Simulation summary

## silicon(IV) selenide (C2/m)
SOGGA results
incompressibility: 62 GPa